DFT results

At the LDA on r2SCAN+rVV10 geometries level, a ferroelectric o-phase (Pca21) Hf0.5Zr0.5O2 (001) layer between two grounded Zr (0001) contacts (8 cation planes thick, ordered alloy, hcp Zr strained to fit the film, abrupt single-domain model, polarization counted from cubic fluorite) (remark: the same calculation in HSE06 missed its lab check; the electrode is strained by up to 6.6%; an electrode reconstructed) shows an electron barrier height for polarization directed away from the interface of 0.65 eV, an electron injection barrier at the electrode to which the polarization points of 1.10 eV, a p-type Schottky barrier with polarisation pointing away from the interface of 3.33 eV and a hole barrier Φh at the interface with positive bound polarization charge of 2.89 eV.

At the HSE06 band edges on the r2SCAN+rVV10 line-up level, a wurtzite Al0.67Sc0.33N(0001) capacitor with short-circuited Al(111) electrodes (6 cation planes thick, ordered alloy with zigzag chains of the rarer cation, fcc Al strained to fit the film, abrupt single-domain model) (remark: this method missed its lab check; the film is so thin that its interfaces distort its middle; an electrode reconstructed) shows an electron barrier height for polarization directed away from the interface of 1.26 eV, an electron injection barrier at the electrode to which the polarization points of 1.46 eV, a p-type Schottky barrier with polarisation pointing away from the interface of 2.92 eV and a hole barrier Φh at the interface with positive bound polarization charge of 2.71 eV.

At the RPBE on r2SCAN+rVV10 geometries level, a shorted capacitor of tetragonal (P4mm) BaTiO3 (001) between SrO-ended SrIrO3(001) electrodes (17 cation planes thick, ending in TiO2, cubic perovskite SrIrO3 strained to fit the film, abrupt single-domain model) (remark: the same calculation in HSE06 missed its lab check; a band edge may be pinned at the Fermi level) shows an electron barrier height for polarization directed away from the interface of 0.84 eV, an electron injection barrier at the electrode to which the polarization points of 0.26 eV, a p-type Schottky barrier with polarisation pointing away from the interface of 1.05 eV and a hole barrier Φh at the interface with positive bound polarization charge of 1.64 eV.

According to PBEsol with a finer k-mesh on r2SCAN+rVV10 geometries, (0001)-oriented wurtzite Al0.67Sc0.33N between short-circuited nitrogen-terminated TaN(111) electrodes (8 cation planes thick, ordered alloy with zigzag chains of the rarer cation, rock-salt TaN strained to fit the film, abrupt single-domain model) (remark: the same calculation in HSE06 missed its lab check; the electrode is strained by up to 5.4%; an electrode reconstructed) has an electron barrier height for polarization directed away from the interface of 1.15 eV, an electron injection barrier at the electrode to which the polarization points of 1.09 eV, a p-type Schottky barrier with polarisation pointing away from the interface of 1.70 eV and a hole barrier Φh at the interface with positive bound polarization charge of 1.76 eV.

According to LDA on r2SCAN+rVV10 geometries, a shorted capacitor of wurtzite Ga0.67Sc0.33N (0001) between N-ended TiN(111) electrodes (8 cation planes thick, ordered alloy with zigzag chains of the rarer cation, rock-salt TiN strained to fit the film, abrupt single-domain model) (remark: the same calculation in HSE06 missed its lab check) has an electron barrier height for polarization directed away from the interface of 2.53 eV, an electron injection barrier at the electrode to which the polarization points of 1.99 eV, a p-type Schottky barrier with polarisation pointing away from the interface of 0.52 eV and a hole barrier Φh at the interface with positive bound polarization charge of 1.07 eV.

According to RPBE on r2SCAN+rVV10 geometries, (0001)-oriented wurtzite AlN between short-circuited aluminum-terminated NiAl(001) electrodes (8 cation planes thick, CsCl-type NiAl strained to fit the film, abrupt single-domain model) (remark: the same calculation in HSE06 missed its lab check; the electrode is strained by up to 6.0%) has an electron barrier height for polarization directed away from the interface of 1.54 eV, an electron injection barrier at the electrode to which the polarization points of 2.42 eV, a p-type Schottky barrier with polarisation pointing away from the interface of 2.82 eV and a hole barrier Φh at the interface with positive bound polarization charge of 1.95 eV.

At the TASK on r2SCAN+rVV10 geometries level, a shorted capacitor of wurtzite Al0.67Sc0.33N (0001) between Hf-ended HfN(111) electrodes (8 cation planes thick, ordered alloy with zigzag chains of the rarer cation, rock-salt HfN strained to fit the film, abrupt single-domain model) (remark: the same calculation in HSE06 missed its lab check; a band edge is near the Fermi level in r2SCAN+rVV10, so carriers may spill into the film) shows an electron barrier height for polarization directed away from the interface of 0.95 eV, an electron injection barrier at the electrode to which the polarization points of 0.49 eV, a p-type Schottky barrier with polarisation pointing away from the interface of 2.87 eV and a hole barrier Φh at the interface with positive bound polarization charge of 3.33 eV.

At the RPBE on r2SCAN+rVV10 geometries level, a ferroelectric o-phase (Pca21) Hf0.5Zr0.5O2 (111) layer between two grounded Ru (0001) contacts (6 cation planes thick, ordered alloy, hcp Ru strained to fit the film, abrupt single-domain model, polarization counted from cubic fluorite, with Al in place of all the outermost cations and 1/2 O removed for each outermost cation at its top interface, polarized away from the top interface) (remark: the same calculation in HSE06 missed its lab check) shows an electron barrier height for polarization directed away from the interface of 1.74 eV, an electron injection barrier at the electrode to which the polarization points of 1.77 eV, a p-type Schottky barrier with polarisation pointing away from the interface of 2.37 eV and a hole barrier Φh at the interface with positive bound polarization charge of 2.34 eV.

At the PBEsol on r2SCAN+rVV10 geometries level, a short-circuited Ir(001)/BaTiO3(001)/Ir(001) capacitor with a tetragonal P4mm film (16 cation planes thick, ending in TiO2 below and BaO above, fcc Ir strained to fit the film, abrupt single-domain model, polarized toward the top interface) (remark: the same calculation in HSE06 missed its lab check) shows an electron barrier height for polarization directed away from the interface of 0.30 eV, an electron injection barrier at the electrode to which the polarization points of 0.76 eV, a p-type Schottky barrier with polarisation pointing away from the interface of 1.53 eV and a hole barrier Φh at the interface with positive bound polarization charge of 1.07 eV.

At the RPBE on r2SCAN+rVV10 geometries level, a short-circuited Pt(001)/BaTiO3(001)/Pt(001) capacitor with a tetragonal P4mm film (25 cation planes thick, ending in TiO2, fcc Pt strained to fit the film, abrupt single-domain model) (remark: the same calculation in HSE06 missed its lab check; carriers spilled into the film in r2SCAN+rVV10, so barriers and fields reflect a pinned band edge, not the interface) shows an electron barrier height for polarization directed away from the interface of 0.29 eV, an electron injection barrier at the electrode to which the polarization points of -0.23 eV, a p-type Schottky barrier with polarisation pointing away from the interface of 1.61 eV and a hole barrier Φh at the interface with positive bound polarization charge of 2.13 eV.

At the PBEsol on r2SCAN+rVV10 geometries level, a wurtzite Al0.67Sc0.33N(0001) capacitor with short-circuited Pt(111) electrodes (8 cation planes thick, ordered alloy with zigzag chains of the rarer cation, fcc Pt strained to fit the film, single domain, with 1 N added for each outermost cation at its top interface, polarized away from the top interface) (remark: the same calculation in HSE06 missed its lab check; an interface reacted) shows an electron barrier height for polarization directed away from the interface of 1.88 eV, an electron injection barrier at the electrode to which the polarization points of 1.79 eV, a p-type Schottky barrier with polarisation pointing away from the interface of 0.90 eV and a hole barrier Φh at the interface with positive bound polarization charge of 1.00 eV.

At the r2SCAN+rVV10 level, tetragonal (P4mm) PbTiO3(001) sandwiched between RuO2-terminated SrRuO3(001) electrodes under short-circuit conditions (17 cation planes thick, ending in PbO, at -1% biaxial strain, cubic perovskite SrRuO3 strained to fit the film, abrupt single-domain model) (remark: the same calculation in HSE06 missed its lab check; sensitive to spin; carriers spilled into the film in r2SCAN+rVV10, so barriers and fields reflect a pinned band edge, not the interface) shows an electron barrier height for polarization directed away from the interface of 1.44 eV, an electron injection barrier at the electrode to which the polarization points of -0.11 eV, a p-type Schottky barrier with polarisation pointing away from the interface of 0.57 eV and a hole barrier Φh at the interface with positive bound polarization charge of 2.11 eV.

At the PBEsol with a finer k-mesh on r2SCAN+rVV10 geometries level, (0001)-oriented wurtzite Al0.67Sc0.33N between short-circuited titanium-terminated TiN(111) electrodes (16 cation planes thick, ordered alloy with zigzag chains of the rarer cation, rock-salt TiN strained to fit the film, abrupt single-domain model) (remark: the same calculation in HSE06 missed its lab check; the electrode is strained by up to 5.6%) shows an electron barrier height for polarization directed away from the interface of 0.47 eV, an electron injection barrier at the electrode to which the polarization points of 1.47 eV, a p-type Schottky barrier with polarisation pointing away from the interface of 2.39 eV and a hole barrier Φh at the interface with positive bound polarization charge of 1.39 eV.

According to PBEsol with a finer k-mesh on r2SCAN+rVV10 geometries, (0001)-oriented wurtzite AlN between short-circuited oxygen-terminated RuO2(100) electrodes (8 cation planes thick, rutile RuO2 strained to fit the film, single domain) (remark: the same calculation in HSE06 missed its lab check; an electrode reconstructed; an interface reacted) has an electron barrier height for polarization directed away from the interface of 3.15 eV, an electron injection barrier at the electrode to which the polarization points of 1.83 eV, a p-type Schottky barrier with polarisation pointing away from the interface of 1.03 eV and a hole barrier Φh at the interface with positive bound polarization charge of 2.35 eV.

At the PBEsol with a finer k-mesh on r2SCAN+rVV10 geometries level, a shorted capacitor of (0001)-oriented wurtzite-type Al0.67Sc0.33N with (001)-oriented, SrO-terminated SrMoO3 electrodes (8 cation planes thick, ordered alloy with zigzag chains of the rarer cation, cubic perovskite SrMoO3 strained to fit the film, abrupt single-domain model) (remark: the same calculation in HSE06 missed its lab check; an electrode reconstructed; sensitive to spin; carriers spilled into the film in r2SCAN+rVV10, so barriers and fields reflect a pinned band edge, not the interface) shows an electron barrier height for polarization directed away from the interface of 1.54 eV, an electron injection barrier at the electrode to which the polarization points of -0.84 eV, a p-type Schottky barrier with polarisation pointing away from the interface of 0.25 eV and a hole barrier Φh at the interface with positive bound polarization charge of 2.62 eV.

At the TASK on r2SCAN+rVV10 geometries level, a shorted capacitor of polar (Pca21) Hf0.5Zr0.5O2 (001) between Nb-ended NbN(111) electrodes (8 cation planes thick, ordered alloy, rock-salt NbN strained to fit the film, abrupt single-domain model, polarization counted from cubic fluorite) (remark: the same calculation in HSE06 missed its lab check; an electrode reconstructed) shows an electron barrier height for polarization directed away from the interface of 1.20 eV, an electron injection barrier at the electrode to which the polarization points of 0.40 eV, a p-type Schottky barrier with polarisation pointing away from the interface of 4.12 eV and a hole barrier Φh at the interface with positive bound polarization charge of 4.92 eV.

At the HSE06 band edges on the r2SCAN+rVV10 line-up level, a shorted MIM structure with TiN(001) plates and a (001)-oriented P4mm PbTiO3 insulator (17 cation planes thick, ending in PbO, rock-salt TiN strained to fit the film, abrupt single-domain model) (remark: this method missed its lab check; the electrode is strained by up to 8.1%; carriers spilled into the film in r2SCAN+rVV10, so barriers and fields reflect a pinned band edge, not the interface) shows an electron barrier height for polarization directed away from the interface of 0.36 eV, an electron injection barrier at the electrode to which the polarization points of 0.42 eV, a p-type Schottky barrier with polarisation pointing away from the interface of 2.58 eV and a hole barrier Φh at the interface with positive bound polarization charge of 2.52 eV.

According to PBEsol on r2SCAN+rVV10 geometries, a ferroelectric o-phase (Pca21) HfO2 (001) layer between two grounded Pt (111) contacts (8 cation planes thick, fcc Pt strained to fit the film, abrupt single-domain model, polarization counted from cubic fluorite) (remark: the same calculation in HSE06 missed its lab check; the electrode is strained by up to 6.2%; an electrode reconstructed) has an electron barrier height for polarization directed away from the interface of 2.73 eV, an electron injection barrier at the electrode to which the polarization points of 2.97 eV, a p-type Schottky barrier with polarisation pointing away from the interface of 1.67 eV and a hole barrier Φh at the interface with positive bound polarization charge of 1.43 eV.

According to PBEsol with a finer k-mesh on r2SCAN+rVV10 geometries, a short-circuited Cr(001)/BaTiO3(001)/Cr(001) capacitor with a tetragonal P4mm film (16 cation planes thick, ending in TiO2 below and BaO above, bcc Cr strained to fit the film, single domain, polarized away from the top interface, reached by spontaneous reversal from the opposite polarity) (remark: the same calculation in HSE06 missed its lab check; carriers spilled into the film in r2SCAN+rVV10, so barriers and fields reflect a pinned band edge, not the interface) has an electron barrier height for polarization directed away from the interface of -0.51 eV, an electron injection barrier at the electrode to which the polarization points of 0.10 eV, a p-type Schottky barrier with polarisation pointing away from the interface of 2.35 eV and a hole barrier Φh at the interface with positive bound polarization charge of 1.74 eV.

At the spin-polarized r2SCAN+rVV10 on geometries relaxed without spin level, t-BaTiO3(001) (space group P4mm) between Co-terminated CoAl(001) electrodes in short circuit (16 cation planes thick, ending in TiO2 below and BaO above, CsCl-type CoAl strained to fit the film, abrupt single-domain model, polarized away from the top interface) (remark: the same calculation in HSE06 missed its lab check; sensitive to spin; carriers spilled into the film in r2SCAN+rVV10, so barriers and fields reflect a pinned band edge, not the interface) shows an electron barrier height for polarization directed away from the interface of 0.14 eV, an electron injection barrier at the electrode to which the polarization points of -0.01 eV, a p-type Schottky barrier with polarisation pointing away from the interface of 2.07 eV and a hole barrier Φh at the interface with positive bound polarization charge of 2.22 eV.

At the RPBE on r2SCAN+rVV10 geometries level, a short-circuited Ag(001)/BaTiO3(001)/Ag(001) capacitor with a tetragonal P4mm film (16 cation planes thick, ending in TiO2 below and BaO above, fcc Ag strained to fit the film, abrupt single-domain model, polarized toward the top interface, reached by spontaneous reversal from the opposite polarity) (remark: the same calculation in HSE06 missed its lab check; carriers spilled into the film in r2SCAN+rVV10, so barriers and fields reflect a pinned band edge, not the interface) shows an electron barrier height for polarization directed away from the interface of -0.11 eV, an electron injection barrier at the electrode to which the polarization points of -0.09 eV, a p-type Schottky barrier with polarisation pointing away from the interface of 2.02 eV and a hole barrier Φh at the interface with positive bound polarization charge of 2.00 eV.

At the TASK on r2SCAN+rVV10 geometries level, a ferroelectric o-phase (Pca21) Hf0.5Zr0.5O2 (001) layer between two grounded Mo (110) contacts (8 cation planes thick, ordered alloy, bcc Mo strained to fit the film, abrupt single-domain model, polarization counted from cubic fluorite, with Nb in place of all the outermost cations and 1/2 O added for each outermost cation at its top interface, polarized away from the top interface) (remark: the same calculation in HSE06 missed its lab check) shows an electron barrier height for polarization directed away from the interface of 2.46 eV, an electron injection barrier at the electrode to which the polarization points of 1.77 eV, a p-type Schottky barrier with polarisation pointing away from the interface of 2.89 eV and a hole barrier Φh at the interface with positive bound polarization charge of 3.57 eV.

According to r2SCAN+rVV10, a wurtzite AlN(0001) capacitor with short-circuited W(110) electrodes (10 cation planes thick, bcc W strained to fit the film, abrupt single-domain model) (remark: the same calculation in HSE06 missed its lab check) has an electron barrier height for polarization directed away from the interface of 2.10 eV, an electron injection barrier at the electrode to which the polarization points of 2.98 eV, a p-type Schottky barrier with polarisation pointing away from the interface of 2.85 eV and a hole barrier Φh at the interface with positive bound polarization charge of 1.97 eV.

At the HSE06 band edges on the r2SCAN+rVV10 line-up level, a ferroelectric o-phase (Pca21) Hf0.5Zr0.5O2 (001) layer between two grounded W (110) contacts (8 cation planes thick, ordered alloy, bcc W strained to fit the film, abrupt single-domain model, polarization counted from cubic fluorite, with 1/2 O added for each outermost cation at its top interface, polarized away from the top interface) (remark: this method missed its lab check) shows an electron barrier height for polarization directed away from the interface of 2.14 eV, an electron injection barrier at the electrode to which the polarization points of 2.33 eV, a p-type Schottky barrier with polarisation pointing away from the interface of 3.63 eV and a hole barrier Φh at the interface with positive bound polarization charge of 3.44 eV.